Simulation summary

1. low-cristobalite SiO<sub>2</sub>(101) (single-silanol coverage: 4.9 nm⁻²), band of the Si-O stretch of OH bonded to Si (mixed with the motion of the slab's own bonds; bend of OH bonded to Si; one mode per cell) at the reacting site before the step O-HfCl3* + H2S → O-HfCl2(SH)* + HCl (earlier: HfCl4 binds at O-H and loses Cl as HCl), 1.6 nm² supercell: rev-vdW-DF2 (remark: such values missed their lab check in r2SCAN+rVV10) harmonic wavenumber 946 cm-1
2. gas-phase dissociation tBu-amd⁺ (rearranged) → CH3C(N)NC(CH3)3 + tBu⁺, parent molecule: the neutral radical of the N,N'-di-tert-butylacetamidinato ligand: ωB97M-V//ωB97X-D3(BJ) (remark: not checked against measurements) energy of dissociation at 0 K 4.30 eV
3. tetragonal TiPbO<sub>3</sub>, copper substitutional on titanium: HSE06 hybrid DFT (remark: this method missed its lab check on levels) emission linewidth at 300 K for hole capture by the -3 charge state 0.68 eV
4. T-phase (P42/nmc) HfO<sub>2</sub> (101) film with 5 layers of metal ions and vacuum on both sides, hkl in the 3.6 × 3.6 × 5.2 Å cell setting, 1 NH<sub>3</sub>/45 Å² adsorbed on each face: r²SCAN+rVV10 (remark: not checked against measurements; it may have no barrier to the lower form; sensitive to the arrangement of H; only metastable) magnitude of the vacuum-level step across the film 0.00 eV, shift in bulk-based ionization potential from the bare-slab value (averaged over both surfaces) -1.39 eV
5. TiF<sub>2</sub>(NH<sub>2</sub>) + F⁻ channel of DEA to gaseous TiF<sub>3</sub>(NH<sub>2</sub>): PBE0-D3(BJ)//ωB97X-D3(BJ) (remark: not checked against measurements) thermochemical threshold at 0 K 2.42 eV
6. electron-induced dipolar dissociation of gaseous MoOBr<sub>2</sub> into O⁻ and MoBr<sub>2</sub>⁺: CCSD(T)//ωB97X-D3(BJ) (remark: not checked against measurements; some of this molecule's thresholds have a large triples correction) thermochemical threshold at 0 K 13.81 eV
7. F-modified Si(100) (8.5 F atoms/nm² added to the clean p(2×2) buckled-dimer surface), recoil ejection of SiF2 from the surface, 5.12 eV of recoil energy imparted along the outward normal to the entire SiF<sub>2</sub> moiety, attached via 2 Si–Si bonds with its Si lying 1.49 Å beneath the topmost atom, 1.18 nm² simulation cell, 0 K, single run: r²SCAN molecular dynamics (remark: may be off, as the trajectory didn't conserve energy well) net spin moment inside the atomic spheres of the SiF<sub>2</sub> at 543.79 fs 0.00 Bohr magnetons
8. melt-quenched amorphous InGaZnO<sub>4</sub> (quench rate 3 K/ps), O atom (neighbours Ga at 1.78 Å (which has 4 O), Zn at 1.98 Å (4 O), In at 2.08 Å (6 O); 3.25 Å from the defect) at an O vacancy holding one H (charge -1; as H on metal; the missing O was bonded to 2 Ga and 2 Zn; nearest metals Zn at 1.3 Å, Zn at 1.6 Å, Ga at 2.3 Å, In at 2.8 Å and Ga at 3.2 Å): r2SCAN meta-GGA (remark: not checked against measurements; a learned potential made the glass; it may ionize in a larger cell; metals trap two of the electrons, and in HSE06 such forms are almost never as stable as charge +1; without the cell's charged background, about 0.2 eV higher per unit of positive charge; with the core hole its sign may differ) O 1s BE shift (initial state only) vs. mean O BE of the defect-free film -0.51 eV, ΔE<sub>B</sub>(O 1s, initial state) with respect to the same site in the defect-free cell -0.79 eV
9. CH<sub>2</sub>C(CH<sub>2</sub>)CHO(ads) → CH<sub>2</sub>C(CH<sub>2</sub>)CO(ads) + H(ads) on the Ru(0001) surface: rev-vdW-DF2 (remark: not checked against measurements) surface reaction energy ΔE, each adsorbate in its own cell -0.18 eV
10. t-phase HfO<sub>2</sub> (P42/nmc) with 6.25% La (cation-site basis) and 1.56% compensating O vacancies (O-site basis), ε<sub>xx</sub> = ε<sub>yy</sub> = -2% referred to the polar phase's (001) plane, this phase's own lowest-energy orientation, one SQS realization, Hf<sub>30</sub>La<sub>2</sub>O<sub>63</sub>: r2SCAN meta-GGA (remark: the same calculation in r2SCAN+rVV10 missed its lab check; the tetragonal cell is distorted, and is tetragonal only on average) mean static relative permittivity at constant strain 29.0, total (electronic + ionic) out-of-plane dielectric constant at fixed strain, with the fourfold axis normal to the film 21.7, ε<sub>min</sub>^S (static, smallest principal value) 21.7, intermediate principal value of the clamped static dielectric tensor 28.6, largest principal static relative permittivity ε^S 36.8
11. the reaction COH* → OH* + C* on Si-terminated TaSi2(10-12): harmonic transition-state theory on optB88-vdW//rev-vdW-DF2 (remark: the same calculation in rev-vdW-DF2 missed its lab check on barriers) log10 of the forward rate coefficient in s⁻¹ at 200 °C 6.5, log10 of the forward rate coefficient in s⁻¹ at 300 °C 7.5, log10 of the forward rate coefficient in s⁻¹ at 400 °C 8.3
12. gaseous CrH2, name: chromium dihydride: B2GP-PLYP-D3(BJ)//ωB97X-D3(BJ) (remark: not checked against measurements) vertical IP 8.80 eV, first adiabatic ionization energy (cation relaxes to a rearranged structure) 6.14 eV, vertical EA 0.54 eV, adiabatic electron affinity (AEA) 1.31 eV, anion VDE 1.60 eV
13. A-type La<sub>2</sub>O<sub>3</sub>, bismuth substitutional on lanthanum: r2SCAN meta-GGA nearest-neighbour Bi–O distance, charge state -4 2.41 Å, off-center distance of the Bi dopant, charge state -4 0.77 Å
14. a-In-Zn-O with an In:Zn atomic ratio of 1:3: r2SCAN meta-GGA (remark: a learned potential made the glass) percentage of Zn atoms with coordination number 3 2 %, percentage of Zn atoms with coordination number 4 83 %, percentage of Zn atoms with coordination number 5 14 %, percentage of Zn atoms with coordination number 6 0 %
15. V_O near the a-HfO<sub>2</sub>/a-InGaZn<sub>4</sub>O<sub>7</sub> interface, with the Fermi level at the a-InGaZn<sub>4</sub>O<sub>7</sub> VBM and O<sub>2</sub> molecules as reference state, 2.0 Å into a-InGaZn<sub>4</sub>O<sub>7</sub> from interface 2, bonds to 1 gallium, 1 indium and 2 zinc: r2SCAN meta-GGA (remark: one site in one model; includes a wider rearrangement of the stack; not converged with the cell's size; not checked against measurements) formation energy (q = +1) 2.87 eV
16. elementary step CCCC(CF)O* + * → CCCC(C)O* + F* on θ-CuAl<sub>2</sub>(001) with Al termination: optB88-vdW//rev-vdW-DF2 (remark: the same calculation in rev-vdW-DF2 missed its lab check; the surface itself rearranges) activation energy (E<sub>a</sub>) relative to the adsorbed reactant state 0.02 eV
17. electron-induced dipolar dissociation of gaseous CF<sub>2</sub>Br<sub>2</sub> into Br⁻ and CF<sub>2</sub>Br⁺: CCSD(T)//ωB97X-D3(BJ) (remark: not checked against measurements) thermochemical threshold at 0 K 7.82 eV
18. one F atom replacing one O atom in amorphous Ga-Zn oxide (Ga:Zn atomic ratio 5:1), O site originally coordinated by three Ga at 1.83, 1.84 and 1.92 Å, Fermi level at the CBM, relative to ½F<sub>2</sub> and ½O<sub>2</sub>: DD-PBE0 (remark: a learned potential made the glass; not checked against measurements; one site in one model; the ion has left its site, so it's more like an interstitial near a neutral vacancy) defect formation energy, q = -1 0.04 eV
19. defect-free In-O bonding site near the interface of an a-SiO<sub>2</sub> film on a-InGaZnO<sub>4</sub> (model 2), 0.2 Å into the amorphous SiO2 from interface 2, total charge 0, reaction: In-O + H2O → In-OH + H-O: RPBE (remark: one path at one site in one model; the bonds that change differ from those named; the reactants have a lower arrangement; not checked against measurements) E<sub>TS</sub> − E<sub>IS</sub> 0.79 eV, ΔE<sub>rxn</sub> 0.42 eV
20. gas-phase reaction ZnMe(OiPr) → ZnMe(OH) + propene: ωB97M-V//PBE0-D3(BJ) (remark: not checked against measurements) enthalpy of activation at 298 K (one step) 254.0 kJ/mol, Gibbs free energy of activation at 298 K and 1 bar (one step) 250 kJ/mol, Gibbs free energy of activation at 500 K and 1 bar (one step) 248 kJ/mol, Gibbs free energy of activation at 700 K and 1 bar (one step) 245 kJ/mol
21. Rh (Fm-3m), under uniaxial compression along [111], all other stress components relaxed: RPBE true stress in compression at 0.8% strain 3.46 GPa, true stress in compression at 2% strain 8.99 GPa, true stress in compression at 4% strain 19.1 GPa, true stress in compression at 6% strain 30.1 GPa, true stress in compression at 8% strain 41.2 GPa, true stress in compression at 10% strain 51.9 GPa
22. Al(C<sub>2</sub>H<sub>5</sub>)F* dissociation to AlF* + C<sub>2</sub>H<sub>5</sub>* on Al<sub>3</sub>Ta(110)-Al: harmonic transition-state theory on rev-vdW-DF2 (remark: this method missed its lab check on barriers; the saddle has no imaginary mode on a rigid slab; the saddle is mainly another motion than the bond's breaking) log10 of the forward rate coefficient in s⁻¹ at 200 °C 2.6, log10 of the forward rate coefficient in s⁻¹ at 300 °C 4.4, log10 of the forward rate coefficient in s⁻¹ at 400 °C 5.7, log10 of the backward rate constant in site⁻¹ s⁻¹ at 300 °C and unit coverages 10.0
23. one Cr atom on free-standing monolayer 1H-TaS2 with O in place of one S of the upper face, at the transition state for passing through: rev-vdW-DF2 h above the central plane of the sheet -0.75 Å, Bader charge of Cr 0.92 e, Cr magnetic moment (Hirshfeld) 1.39 Bohr magnetons, total spin magnetic moment 1.4 Bohr magnetons, r<sub>min</sub>(Cr–O) 2.01 Å, r<sub>min</sub>(Cr–S) 2.18 Å
24. adsorbate-free W(110), surface W atom (bonded to 10 W, and to N of the adsorbate; 0.1 Å above the adsorbate-free surface's top heavy atom; one of 2 alike) beside reacted Hf(NMe2)4 (split into C8H23HfN4 (on W) and H (on W)), adsorbed at a surface density of 0.88 × 10¹⁴ per cm²: r²SCAN ΔSCF on r²SCAN+rVV10 geometries (remark: its lab check passed, but had no case like this; other products may be lower) W 4f7/2 BE (vs. E<sub>F</sub>, one-point calibration to experiment) 31.17 eV, W 4f7/2 core-level shift with respect to the substrate line -0.22 eV, initial-state part of BE(W 4f7/2) − BE(substrate W 4f7/2) -0.11 eV, final-state term of ΔE<sub>B</sub>(W 4f7/2) relative to the substrate peak -0.11 eV